Simulation summary

PBE gives a nanosheet of WSeTe (remark: doubtful) an electron affinity χ of 3.92 eV.